Calculated properties

Crystal	System	Functional	Remark	Result
α-cristobalite SiO2(101) with 4.9 single silanols per nm²	reaction O-H* + SiH2I2 → O-SiHI2* + H2 (first ligand exchange), 1.63 nm² cell	rev-vdW-DF2//r²SCAN+rVV10	r2SCAN+rVV10 missed its lab check on barriers	activation barrier (from the adsorbed state) 1.42 eV; transition-state energy (relative to the separated reactants) 0.92 eV; reverse barrier (from the adsorbed products) 2.18 eV; overall barrier (largest rise from any state to a later one, desorption included) 1.42 eV
otherwise clean Si(001)-2×1	reaction GeH3* → GeH2* + H* (decomposition of an adsorbed fragment; the group's H moves to a surface Si atom that is three or more bonds from its site, and its Ge atom bonds to a surface Si atom that is two bonds from its site) at the two atoms of one dimer (Si-GeH3 and Si-H), 2.36 nm² cell	r²SCAN+rVV10	this method missed its lab check on barriers; a lower path may exist; its electronic state is in doubt; the path was followed in a higher electronic state	activation barrier 0.75 eV; reverse barrier 1.58 eV
chlorinated α-Al$_2$O$_3$(0001) surface with 5.1 terminal Cl/nm² and 5.1 bridging OH/nm²	etch step *AlCl + *O + HF(g) + H2O(g) → *AlCl-F + *O-H + H2O(g) (HF splitting its H-F bond over AlCl and O, with H2O as the proton's relay), cell area 1.37 nm²	r²SCAN+rVV10	not checked against measurements; a barrierless path may exist; a higher saddle may lie on the way; the saddle covers only a later part of the step	activation barrier (from the start of the path) 0.62 eV; transition-state energy (relative to the separated reactants) -1.16 eV; overall barrier (largest rise from any state to a later one, desorption included) 1.15 eV
a-Si$_3$N$_4$ with an areal density of 4.3 per nm² for NH$_2$ and 4.3 per nm² for NH	reaction N-H* + Mo(NtBu)2(NMe2)2 → N-Mo(NtBu)2(NMe2)* + HNMe2 (Mo(NtBu)2(NMe2)2 = bis(tert-butylimido)bis(dimethylamido)molybdenum) at a full inhibitor layer of acetylacetone (enol) (bound by Hacac + NH2* → C5H7O2* + NH3; 3.4 per nm²), surface cell area 1.16 nm²	HSE06-D3(BJ)//r²SCAN+rVV10	not checked against measurements; crowded by its periodic images; from a constrained structure, not a true saddle; its edge-sharing tetrahedra may be unusually reactive; one patch of a glass that a learned potential made; the slab has a lower form	activation barrier (from the adsorbed state) 7.63 eV
amorphous TiO$_2$ film surface with an areal OH density of 4.1/nm²	reaction TiCl4 → TiCl3* + Cl*, surface cell area 1.46 nm²	r²SCAN+rVV10	this method missed its lab check on barriers; one patch of a glass that a learned potential made; the adsorbed molecule has a nearly broken bond	activation barrier (from the adsorbed state) 0.48 eV
otherwise H-covered Si(001)-2×1	reaction Si2H6(g) → Si2H5* + H* (dissociative adsorption) at the two atoms of one dimer (bare Ge and bare Ge), 2.36 nm² cell	RPBE//r²SCAN+rVV10	r2SCAN+rVV10 missed its lab check on barriers	activation barrier (from the adsorbed state) 0.48 eV; transition-state energy (relative to the separated reactants) 0.65 eV; reverse barrier 1.70 eV; overall barrier (largest rise from any state to a later one) 0.65 eV
a-Si:H with 10 at.% H (H$_{12}$Si$_{108}$ model)	reaction Si-Si + HF → Si-F + H-Si of one molecule with one Si-Si bond, one bond picked for low E$_{TS}$, r = 2.49 Å, attacked Si coordination: 4 Si, leaving Si coordination: 4 Si at 82°/111°/132° to the bond	r²SCAN on r²SCAN+rVV10 geometries	barely checked against measurements; a learned potential made the glass; other bonds change too; probably about 0.2 eV too low, to judge by coupled cluster on molecules; the highest of 2 saddles	activation barrier (from the molecule's lowest state beside the bond) 0.79 eV
clean Si(001)-2×1	reaction PH3(g) → PH2* + H* (dissociative adsorption; PH2 goes to the Si atom and H to the C atom) at the two atoms of one dimer (bare Si and bare C), 2.36 nm² cell	HSE06-D3(BJ)//r²SCAN+rVV10	r2SCAN+rVV10 missed its lab check on barriers; the adsorbed state is at another site	activation barrier (from the adsorbed state) 1.02 eV
fluorinated monoclinic HfO2(-111), with 18.3 F per nm²	ligand transfer F* + HCl → Cl* + HF, which hands Cl to a top Hf atom (originally bonded to 5 F and 3 O), 1.31 nm² cell	HSE06-D3(BJ)//r²SCAN+rVV10	r2SCAN+rVV10 missed its lab check on barriers; no saddle was found; the ligand ends on another atom; the starting site has a lower form; the surface is metastable, as it has a lower form	activation barrier (from the adsorbed state) 0.68 eV